## monoclinic zirconium dioxide in P2$_{1}$/c, No. 14, oxygen vacancy next to oxygen-site carbon (V$_{\mathrm{O}}$–C$_{\mathrm{O}}$), charge -1, spin 1/2, on the O site with 4 Zr at a mean 2.21 Å and the O site with 3 Zr at a mean 2.09 Å, about C1 symmetry, nucleus: Zr with 5 O at 2.07 to 2.32 Å and 1 C at 2.10 Å, 3.47 Å from the atom with the most spin
DD-PBE0 on HSE06 geometries results
remark: hardly checked against measurements for such a metal; the orbital term is left out, and may be large; the isotropic part lacks core polarization
Zr-91 spin-dipolar hyperfine constant A$_{dip}$ (A∥ = A$_{iso}$ + 2A_dip): -7.27 MHz

## ordered Hf$_{0.5}$Zr$_{0.5}$O$_{2}$ in Pc, No. 7, zirconium–oxygen divacancy (V$_{\mathrm{Zr}}$–V$_{\mathrm{O}}$), polar orthorhombic phase, Hf and Zr in alternate (001) planes, charge -1, spin 1/2, on the O site with 1 Hf and 2 Zr at a mean 2.11 Å, about C1 symmetry, nucleus: Zr with 8 O at 2.04 to 2.73 Å, 2.73 Å from the atom with the most spin
DD-PBE0 on HSE06 geometries results
remark: this charge is never the stable one; the isotropic part lacks core polarization
Zr-91 spin-dipolar hyperfine constant A$_{dip}$ (A∥ = A$_{iso}$ + 2A_dip): 0.24 MHz